Computed values

Task: estimate the rev-vdW-DF2 result for SiHC(CH3)(NCH3)2 on a NiSi(010) surface terminated by both Ni and Si atoms (indexed with b < a < c).
Answer: Si–H bond length in the adsorbate 1.51 Å